WC gives PtRhCuAl3 (Pmm2) a density of states within about 0.2 eV of the Fermi energy of 0.453 states/eV per atom.

SevenNet-0 (machine-learned potential) gives La2GaAl2Ge (P-6m2) (+0.5% biaxial strain in the (0001) plane) a strain energy of 0.425 meV/atom and an average in-plane normal stress (+ tensile, − compressive) of 0.554 GPa.

PBEsol gives NiPdSn (I4/mmm, No. 139) (remark: doubtful: the cell is unstable against strain in DFT) a c11 of 183.8 GPa, a c12 of 132.7 GPa, a c13 of 115.5 GPa, a c33 of 239.0 GPa and a c44 of -16.38 GPa.

WC gives Zn2C (P6_3/mmc, No. 194) a density of states within about 0.2 eV of the Fermi energy of 0.355 states/eV per atom.

LDA gives LuRhH6 (R-3m, No. 166) an electron band mass of 0.50 mₑ.

vdW-DF2 gives Ni2Cu2InSn (I4mm, No. 107) a density of states within about 0.2 eV of the Fermi energy of 0.527 states/eV per atom.

r2SCAN gives Cs2SrCdCl6 (Fm-3m, No. 225) a lattice constant a of 10.91 Å, a ρ_calc of 3.471 g/cm^3, an average nearest-neighbor distance ⟨dNN⟩ of 2.890 Å, a d_min(Cs–first shell) of 3.859 Å and a longest Cs–X distance (X = first-shell neighbor) of 3.859 Å.

vdW-DF-cx gives V2Fe (Fddd, No. 70) (remark: doubtful: it includes the strain energy of another functional's geometry) a formation energy from the elements of -0.05 eV per atom.